First-principles data

wurtzite GaN (space group P63mc), Li on Ga's site next to P on N's site, charge -1, spin 1/2, about C3v symmetry, nucleus: Ga with 3 N at 1.93 to 1.95 Å and 1 P at 2.24 Å, 2.24 Å from the atom with the most spin, mean of 3 alike
functional: PBEsol on HSE06 geometries
nuclear quadrupole coupling constant (NQCC) of gallium-69: -5.93 MHz
spin density integrated over the atom's Voronoi cell: 0.017 electrons